- La2Zn3Ge4 (Cmce, no. 64): DFT-r2SCAN spectral width of the hyperbolic regime 0.00 eV, mean imaginary dielectric constant ε₂ due to interband transitions at wavelengths of 800 to 2500 nm 36
- CaMgZn (P-62m, no. 189): DFT-r2SCAN spectral width of the hyperbolic regime 0.00 eV, mean imaginary dielectric constant ε₂ due to interband transitions at wavelengths of 800 to 2500 nm 26